Calculations on an N atom (bonded to 1 H at 1.02 Å and 5 Ti at 2.13 to 2.29 Å; bonded to the added H; in the electrode's outer plane against the amorphous HfO2) at interstitial H (1.0 Å outside the electrode's outer plane against the amorphous HfO2) in a stack of amorphous HfO2 and amorphous SiO2 between TiN(001) electrodes with 1.7 more O per nm² with r²SCAN ΔSCF (remark: atoms' shifts narrowly missed their lab check; one small model of the interface; the stack has a lower, rebuilt form) yield a N 1s core-level shift relative to the same atom in the defect-free structure of 0.82 eV.
Calculations on an N atom (bonded to 1 N at 1.65 Å, 2 Si at 1.75 to 1.86 Å and 1 Ga at 2.10 Å; 3.4 Å from the defect's centre; 1.3 Å into the amorphous Si3N4 from the interface at the metal face (0001) of Al0.25Ga0.75N) at an N dangling bond (backed by two Si and one Al) with Se in place of the N (charge +2; 1.4 Å into the amorphous Si3N4 from the interface at the metal face (0001) of Al0.25Ga0.75N) in a stack of Si3N4/Al0.25Ga0.75N structure with polar interfaces with HSE06 ΔSCF (remark: atoms' shifts narrowly missed their lab check; one small model of the interface; includes a wider rearrangement of the stack; its carriers may lie in a trap of the stack's own; a bond of the stack has broken; includes this model's interface dipole) yield a N 1s binding energy shift referenced to the average in the interior of defect-free Al0.25Ga0.75N of 2.66 eV.
With r²SCAN ΔSCF on r²SCAN+rVV10 geometries, we obtain for an N atom (bonded to 2 C and Hf; one of 2 alike) of intact adsorbed Hf(NMe2)4 on hydroxylated monoclinic HfO2(001) surface (7.6 bridging OH/nm²) (adsorption density 0.95 nm⁻²) (remark: not checked against measurements; at best metastable, as a reacted form is lower) a N 1s XPS peak shift in binding energy, with N bonded to 2 C and one Hf in vapor-phase Hf(NMe2)4 set to zero of -0.30 eV, a N 1s binding-energy shift excluding final-state relaxation (reference: N bonded to 2 C and Hf in the gas-phase Hf(NMe2)4 precursor) of 0.60 eV and a final-state relaxation part of the N 1s chemical shift relative to N bonded to 2 C and one Hf in an isolated Hf(NMe2)4 molecule of -0.90 eV.
With HSE06 ΔSCF on r²SCAN+rVV10 geometries, we obtain for an N atom (bonded to 2 C and Sn; N-C 1.44 Å, N-Sn 2.04 Å) of intact adsorbed Sn(NMe2)4 on bare β-Si3N4 (0001) surface (adsorption density 0.67 nm⁻²) (remark: not checked against measurements; the surface is metastable, as it has a lower form) a N 1s binding energy shift with respect to N bound to 2 C and one Sn in gas-phase TDMASn of 0.59 eV.
With PBEsol ΔSCF on r²SCAN+rVV10 geometries, we obtain for an N atom (in C8H24N4Ta; bonded to 2 C and Ta; N-C 1.44 Å, N-Ta 2.07 Å) of reacted Ta(NMe2)5 (split into C8H24N4Ta (on Ru) and C2H6N (on Ru)) on bare Ru(0001) (coverage 0.99 per nm²) (remark: not checked against measurements; other products may be lower; the hole is probably overscreened in this small cell; a charge-transfer final state, so the main line may lie higher) a core-level N 1s binding-energy shift (relative to N bonded to 2 C and Ta in gaseous Ta(NMe2)5, a mean over 5 such atoms, after adding the adsorbate-free surface's work function) of 0.25 eV.
With HSE06 ΔSCF on r²SCAN+rVV10 geometries, we obtain for an N atom (in N2, which has no bond to the surface; bonded to N; accepting an H bond from O; one of 2 alike) of reacted N2O (split into N2 (with no bond to the surface) and O (on Ge)) on Ge(100)-(2×1), with one OH and one H on each dimer, and every OH on the same side of the row (coverage 0.78 per nm²) (remark: not checked against measurements; other products may be lower; less sure, as electrons probably drifted into a level that the hole pulls down; a charge-transfer final state, so the main line may lie higher) a N 1s binding energy shift relative to N bonded to N in gas-phase N2O of -2.13 eV.
With r²SCAN ΔSCF on r²SCAN+rVV10 geometries, we obtain for an N atom (in C6H18N3Ti; bonded to 2 C and Ti, and to Cu of the surface) of the adsorbed product of the step Ti(NMe2)4 → Ti(NMe2)3* + NMe2* on bare Cu(100) (coverage 0.99 per nm²) (remark: not checked against measurements; the product may have lower forms) a N 1s BE shift vs. N bonded to 2 C and Ti in Ti(NMe2)4(g) (adsorbate-free surface WF added) of 0.26 eV, an initial-state part of the N 1s shift (relative to N bonded to 2 C and Ti in gaseous Ti(NMe2)4, after adding the adsorbate-free surface's work function) of 2.42 eV and a final-state (screening) part of the N 1s shift (relative to N bonded to 2 C and Ti in gaseous Ti(NMe2)4, after adding the adsorbate-free surface's work function) of -2.16 eV.
Calculations on an N atom (bonded to H, C and Si, and to Ga of the surface) of intact adsorbed SiH2(NHtBu)2 on amorphous InGaZnO4 with 6.9 OH per nm² (coverage 0.43 per nm²) with r²SCAN ΔSCF on r²SCAN+rVV10 geometries (remark: not checked against measurements; one small patch, and a learned potential made the glass; the surface is metastable, as it has a lower form; a bond of the surface opens) yield a core-level N 1s binding-energy shift (relative to N bonded to H, C and Si in gaseous SiH2(NHtBu)2) of 0.10 eV, an initial-state part of the N 1s shift (relative to N bonded to H, C and Si in gaseous SiH2(NHtBu)2) of 1.49 eV and a final-state (screening) part of the N 1s shift (relative to N bonded to H, C and Si in gaseous SiH2(NHtBu)2) of -1.39 eV.